| Compound | Space group | System | Method | Remark | net p-electron spin within the atom's projector augmented-wave sphere [electrons] |
|---|---|---|---|---|---|
| monoclinic HfO2 | P21/c | Ca on Hf's site next to interstitial Li, charge 0, spin 1/2, about C1 symmetry, nucleus: O with 2 Hf at 2.07 to 2.12 Å, 1 O at 2.29 Å and 1 Ca at 2.36 Å, with the most spin | DFT-HSE06 | this charge is never the stable one | 0.486 |